Q: What does MACE-MPA-0 (machine-learned potential) give for the point defect Re_Mo (site 1 of 2) in hexagonal TaMo₃S₈ (space group P6̄m2) (1 in 9) (remark: doubtful: it includes the strain energy of another functional's geometry)?
A: The substitution energy is 1.51 eV.

Q: What does WC give for the point defect Ga_Si in α-cristobalite SiO₂ (space group P4₁2₁2) (1 in 8) (remark: doubtful: it includes the strain energy of another functional's geometry)?
A: The substitution energy is 5.49 eV.

Task: estimate the GGA-PBEsol result for the point defect Mo_W in hexagonal TiW₂CN₂ (space group P6̄m2) (1 in 8).
Answer: substitution energy -0.04 eV

Q: What does r²SCAN give for the point defect Bi_Pt in rhombohedral CdPtF₆ (space group R3̄) (1 in 4) (remark: doubtful: it includes the strain energy of another functional's geometry)?
A: The substitution energy is -2.70 eV.

Task: estimate the PET-OMat-S (machine-learned potential) result for Ta substituting for Hf in HfZr3N4 (space group Pm-3m) (1 in 4).
Answer: substitution energy 1.76 eV

Q: What does GGA-PBEsol give for the point defect Hf_Mo in cubic TaWMo₂ (space group Fm3̄m) (1 in 16)?
A: The substitution energy is 0.52 eV.

Q: What does MACE-MPA-0 (machine-learned potential) give for the point defect Cl_S in trigonal PtSSe (space group P3̄m1) (1 in 8) (remark: doubtful: it includes the strain energy of another functional's geometry)?
A: The substitution energy is 0.05 eV.

Task: estimate the PET-OMat-S (machine-learned potential) result for the point defect Cd_In in α-CuInSe₂ (1 in 8).
Answer: substitution energy 0.13 eV

Task: estimate the r²SCAN result for the point defect As_C in tetragonal Ti₃C₂F (space group P4̄m2) (1 in 8).
Answer: substitution energy 0.68 eV

Task: estimate the r²SCAN result for the point defect Mo_Nb in sulvanite Cu₃NbSe₄ (1 in 4).
Answer: substitution energy 2.15 eV

Task: estimate the SevenNet-l3i5 (machine-learned potential) result for the point defect Co_Ni (site 2 of 3) in monoclinic Ni₃PtSi₄ (space group Pm) (1 in 12).
Answer: substitution energy -0.13 eV

Q: What does PET-OMat-S (machine-learned potential) give for the point defect In_Au in hexagonal ScAuSi (space group P6̄m2) (1 in 8)?
A: The substitution energy is 1.78 eV.

Q: What does MACE-MPA-0 (machine-learned potential) give for the point defect Sn_Ga (site 1 of 3) in rhombohedral Ga₃AlO₆ (space group R3) (1 in 12)?
A: The substitution energy is 1.38 eV.

Q: What does PET-OMat-S (machine-learned potential) give for the point defect I_Se in tetragonal Cd₂SeTe (space group P4̄m2) (1 in 8)?
A: The substitution energy is 0.28 eV.

Q: What does r²SCAN give for the point defect Hf_Y in C15 YIr₂ (1 in 8)?
A: The substitution energy is 0.68 eV.

Task: estimate the MACE-MPA-0+D3(BJ) (machine-learned potential) result for Cu substituting for Cd in CdSiN2 (space group R3m) (1 in 7).
Answer: substitution energy -0.33 eV